Simulation summary

O vacancy with 2 N in place of 2 O beside it near the interface of monoclinic HfO2(001) on amorphous SiO2, 0.2 Å from interface 1, on the monoclinic HfO₂ side / TASK (remark: one site in one model; the defect moves or rebonds away from this site; includes a wider rearrangement of the stack; the same calculation in HSE06 missed its lab check) / trap level Et(0/-2) above EV of monoclinic HfO₂ 4.39 eV